Computed values

| compound | symmetry | system | theory | remark | conduction-band effective mass [mₑ] |
|---|---|---|---|---|---|
| Pb$_{2}$Mg$_{2}$SeTe$_{3}$ | #115 | - | HSE06 | - | 0.73 |
| α-nickel molybdate | #12 | +0.8% (100) biaxial strain | r²SCAN+rVV10 | - | 1.94 |
| C$_{6}$H$_{8}$O$_{4}$ | #1 | 1 GPa | PBEsol+D3(BJ) | doubtful | 2.48 |
| Rb$_{4}$CdAs$_{2}$ | #166 | lattice parameters set to K$_{4}$CdAs$_{2}$ values | r²SCAN | - | 0.27 |
| Ga$_{2}$Si$_{2}$O$_{7}$ | #12 | uniaxial [001] strain of -1.2% | GGA-PBEsol | - | 0.38 |
| LiLa$_{2}$O$_{3}$H | #71 | applied [100]–[010] shear of +3% | GGA-PBEsol | - | 0.62 |
| LuAgSe$_{2}$ | #113 | - | GGA-PBEsol | - | 0.38 |
| C$_{10}$F$_{22}$ | #2 | - | r²SCAN+D3(BJ) | - | 2.75 |